First-principles data

amorphous In-Ga-Zn oxide (In:Ga:Zn = 1:1:2), Zn atom (bonded to 4 O and 1 H; to 4 O without the defect; 2.06 Å from the defect) at interstitial H (charge -1; as H on metal; nearest metals Ga at 1.6 Å, Zn at 2.1 Å, Ga at 2.6 Å, Zn at 2.7 Å and Ga at 3.1 Å) by HSE06 on r2SCAN geometries (remark: such values missed their lab check; a learned potential made the glass; usually not the lowest form at this charge) => quadrupole coupling C_Q of ⁶⁷Zn 16.8 MHz
amorphous InGaZnO4, Zn atom (bonded to 5 O at 1.96 to 2.31 Å), defect-free, quenched sample 1 by r2SCAN with semicore states (remark: such values missed their lab check; a learned potential made the glass) => quadrupole coupling C_Q of ⁶⁷Zn -24.3 MHz
amorphous gallium zinc oxide with an atomic Ga:Zn ratio of 1:2, Zn atom (bonded to 4 O; 2.81 Å from the defect) at interstitial H (charge +1; as a hydroxyl; nearest metals Zn at 2.5 Å, Zn at 2.7 Å, Zn at 2.8 Å, Ga at 2.8 Å and Ga at 3.1 Å) by r²SCAN (remark: such values missed their lab check; a learned potential made the glass; includes a lasting rearrangement of the glass) => quadrupole coupling C_Q of ⁶⁷Zn -26.3 MHz, field-gradient asymmetry η 0.53
a-InGaZnO (In:Ga:Zn = 4:2:3), Zn atom (neighbours O at 1.92, 1.94 and 1.96 Å; H at 1.70 Å; nearest metal Ga at 2.95 Å; 1.7 Å from the defect) at an O vacancy holding one H (charge -1; as H on metal; the missing O was bonded to 2 In and 1 Zn; nearest metals In at 1.7 Å, In at 2.1 Å, Zn at 2.1 Å, In at 3.4 Å and In at 3.5 Å) by HSE06 on r2SCAN geometries (remark: such values missed their lab check; a learned potential made the glass; metals trap two of the electrons, and in HSE06 such forms are almost never as stable as charge +1) => quadrupole coupling C_Q of ⁶⁷Zn 24.9 MHz, field-gradient asymmetry η 0.72
amorphous gallium zinc oxide with an atomic Ga:Zn ratio of 2:1, Zn atom (bonded to 4 O at 1.90 to 2.03 Å), defect-free, quenched sample 1 by HSE06 on r2SCAN geometries (remark: such values missed their lab check; a learned potential made the glass) => quadrupole coupling C_Q of ⁶⁷Zn 32.0 MHz
amorphous In-Ga-Zn oxide (In:Ga:Zn = 1:1:4), Zn atom (bonded to 4 O at 1.91 to 2.03 Å), defect-free, quenched sample 2 by LAK on r2SCAN geometries (remark: such values missed their lab check; a learned potential made the glass) => quadrupole coupling C_Q of ⁶⁷Zn -21.6 MHz
amorphous In-Zn oxide (In:Zn = 1:2), Zn atom (bonded to 5 O; 3.34 Å from the defect) at an O vacancy holding one H (charge -1; as H on metal; the missing O was bonded to 2 In and 2 Zn; nearest metals Zn at 1.9 Å, Zn at 2.0 Å, In at 2.2 Å, In at 2.4 Å and Zn at 3.3 Å) by LAK on r2SCAN geometries (remark: such values missed their lab check; a learned potential made the glass; it may ionize in a larger cell; metals trap two of the electrons, and in HSE06 such forms are almost never as stable as charge +1; the sign means little, as η is near 1) => quadrupole coupling C_Q of ⁶⁷Zn 18.3 MHz
amorphous In-Ga-Zn oxide (In:Ga:Zn = 1:3:2), Zn atom (bonded to 5 O at 1.96 to 2.24 Å), defect-free, quenched sample 1 by r2SCAN with semicore states (remark: such values missed their lab check; a learned potential made the glass) => quadrupole coupling C_Q of ⁶⁷Zn -21.0 MHz
amorphous indium zinc oxide with an atomic In:Zn ratio of 1:3, Zn atom (bonded to 4 O; 2.45 Å from the defect) at interstitial H (charge +1; as a hydroxyl; nearest metals Zn at 2.4 Å, Zn at 2.5 Å, Zn at 2.5 Å, Zn at 2.5 Å and In at 2.6 Å) by HSE06 on r2SCAN geometries (remark: such values missed their lab check; a learned potential made the glass) => quadrupole coupling C_Q of ⁶⁷Zn 16.0 MHz
a-InGaZnO (In:Ga:Zn = 2:1:3), Zn atom (bonded to 4 O at 1.96 to 1.98 Å), defect-free, quenched sample 1 by r²SCAN (remark: such values missed their lab check; a learned potential made the glass) => quadrupole coupling C_Q of ⁶⁷Zn 33.2 MHz, field-gradient asymmetry η 0.09
amorphous indium zinc oxide with an atomic In:Zn ratio of 1:1, Zn atom (bonded to 5 O; 3.56 Å from the defect) at an O vacancy holding one H (charge +1; as H on metal; the missing O was bonded to 3 In and 1 Zn; nearest metals In at 2.0 Å, In at 2.3 Å, In at 2.5 Å, Zn at 2.6 Å and Zn at 2.6 Å) by r²SCAN (remark: such values missed their lab check; a learned potential made the glass; the sign means little, as η is near 1) => quadrupole coupling C_Q of ⁶⁷Zn -10.7 MHz, field-gradient asymmetry η 0.96
a-InGaZnO (In:Ga:Zn = 4:1:1), Zn atom (bonded to 4 O at 1.92 to 2.08 Å), defect-free, quenched sample 3 by r²SCAN (remark: such values missed their lab check; a learned potential made the glass) => quadrupole coupling C_Q of ⁶⁷Zn 23.4 MHz, field-gradient asymmetry η 0.27